First-principles data

Calculations on a surface Hf atom (bonded to 6 O, and to O of the adsorbate; 1.5 Å below the adsorbate-free surface's top heavy atom) beside intact adsorbed Hf(MeCp)2Me(OMe) on hydroxyl-covered monoclinic HfO2(-111) with OH densities of 2.3 nm⁻² (terminal) and 2.3 nm⁻² (bridging) (adsorbed at a surface density of 0.76 × 10¹⁴ per cm²) with r2SCAN ΔSCF on r2SCAN+rVV10 geometries (remark: its lab check passed, but had no case like this; less sure for a transition metal in a compound) yield a hafnium 4f7/2 core-electron binding energy shift (ΔCEBE) from the same level in the substrate of 0.09 eV, a Hf 4f7/2 XPS shift due to initial-state effects, measured from the substrate's own peak of 0.05 eV and a final-state term of ΔEB(Hf 4f7/2) relative to the substrate peak of 0.04 eV.